Simulation summary

When a vacancy on the Zn sublattice in ZnAlAsSe [No. 160] is calculated with r2SCAN with HSE06 band edges (remark: further charges may be stable), the full width at half maximum of the emission band at 300 K for electron capture at charge -1 is 0.40 eV.